## HfMoS3Te in P3m1
LDA results
density of states within about 0.2 eV of the Fermi energy: 0.324 states/eV per atom

## C3MoSi2 in P3m1
r2SCAN results
density of states within about 0.2 eV of the Fermi energy: 0.217 states/eV per atom
direction-averaged ωp: 2.475 eV
intraband plasma frequency ωp (E ∥ ab): 2.902 eV
intraband plasma energy for polarisation parallel to the c axis: 1.240 eV
orientationally averaged ρλ figure of merit: 29.81 10⁻¹⁶ Ω m²
basal-plane ρλ: 21.62 10⁻¹⁶ Ω m²

## Al2LaRu2 in I4/mmm
LDA+SOC results
density of states within about 0.2 eV of the Fermi energy: 0.570 states/eV per atom

## Mg2Y3Sc in P4/mmm, +3% uniaxial strain along [100]
HSE06 results
density of states within about 0.2 eV of the Fermi energy: 1.044 states/eV per atom

## BaPt2Zn2 in I4/mmm
r²SCAN+SOC results
density of states within about 0.2 eV of the Fermi energy: 0.375 states/eV per atom

## WNi3Ga2 in P4/mmm
r2SCAN results
density of states within about 0.2 eV of the Fermi energy: 0.591 states/eV per atom
direction-averaged ωp: 5.694 eV
intraband plasma frequency ωp (E ∥ ab): 6.102 eV
intraband plasma energy for polarisation parallel to the c axis: 4.776 eV
orientationally averaged ρλ figure of merit: 8.377 10⁻¹⁶ Ω m²
basal-plane ρλ: 7.072 10⁻¹⁶ Ω m²

## AlSnY6 in P4/mmm, fixed Sc6AlSn cell
LDA results
density of states within about 0.2 eV of the Fermi energy: 0.986 states/eV per atom

## Co8Pd in I4/mmm, biaxially strained by +2% in the (001) plane
HSE06 results
remark: doubtful: it relaxed to a cell whose proportions differ from the given one's by over 8%
density of states within about 0.2 eV of the Fermi energy: 0.257 states/eV per atom
electron spin polarization in an energy window around EF: -32.47 %
maximum local spin moment: 2.228 μB
elastic strain energy: 3.515 meV per atom
average in-plane stress (tensile positive): 2.091 GPa

## AlCuLa4 in P4/mmm
PBEsol results
remark: doubtful
density of states within about 0.2 eV of the Fermi energy: 1.042 states/eV per atom

## CdAgBi in P63mc
r2SCAN results
density of states within about 0.2 eV of the Fermi energy: 0.356 states/eV per atom
GH: 5.66 GPa
E_VRH: 16.45 GPa
elastic stiffness coefficient c11: 69.09 GPa
elastic stiffness coefficient c12: 66.19 GPa
elastic stiffness coefficient c13: 43.87 GPa

## SrIn5 in P6/mmm, +3.38% shear strain between [11-20] and [0001]
HSE06 results
density of states within about 0.2 eV of the Fermi energy: 0.486 states/eV per atom
elastic strain energy: 1.868 meV per atom
shearing stress (τ): 0.610 GPa

## HfTa2Ge2Si4 in C222
HSE06 results
density of states within about 0.2 eV of the Fermi energy: 0.167 states/eV per atom

## C4HfNb2Ta in P3m1
WC results
density of states within about 0.2 eV of the Fermi energy: 0.497 states/eV per atom

## TaW4 in R-3m, biaxially strained by +2% in the (11-20) plane
HISS results
density of states within about 0.2 eV of the Fermi energy: 0.289 states/eV per atom
elastic strain energy: 19.45 meV per atom
average in-plane stress (tensile positive): 8.949 GPa

## La2PtSe in R-3m
rMGGAC results
density of states within about 0.2 eV of the Fermi energy: 0.589 states/eV per atom
average electron speed at the Fermi level: 2.725 10⁵ m/s

## PdRu5Si4 in P4/mmm
WC results
density of states within about 0.2 eV of the Fermi energy: 0.684 states/eV per atom

## AgAlGaNi in F-43m, fixed NiCuGaAl cell
optB88-vdW results
density of states within about 0.2 eV of the Fermi energy: 0.225 states/eV per atom
average electron speed at the Fermi level: 11.01 10⁵ m/s
maximum local spin moment: 0.000 μB

## AgLaMgPd in R3m
WC results
density of states within about 0.2 eV of the Fermi energy: 0.583 states/eV per atom
average electron speed at the Fermi level: 5.122 10⁵ m/s

## ZrPtS3Te in P3m1
r²SCAN+rVV10+SOC results
density of states within about 0.2 eV of the Fermi energy: 0.179 states/eV per atom

## Hf2Mo2CN2 in Imm2, on the lattice of Hf2Nb2CN2
PBEsol results
density of states within about 0.2 eV of the Fermi energy: 0.490 states/eV per atom

## Al2W3 in P4/mbm, fixed Ta3Al2 cell
PBEsol results
density of states within about 0.2 eV of the Fermi energy: 0.782 states/eV per atom

## AlBa2Si in R3m
HISS results
remark: doubtful: the cell's symmetry or starting geometry may have kept it from a lower structure
density of states within about 0.2 eV of the Fermi energy: 0.871 states/eV per atom
average electron speed at the Fermi level: 3.880 10⁵ m/s

## ZnPbPAs in R3m, on the lattice of ZnSnPAs
PBEsol results
density of states within about 0.2 eV of the Fermi energy: 0.088 states/eV per atom

## InNiTi in P6_3/mmc, fixed TiPtIn cell
HSE06 results
density of states within about 0.2 eV of the Fermi energy: 0.540 states/eV per atom
electron spin polarization in an energy window around EF: -0.25 %
maximum local spin moment: 0.043 μB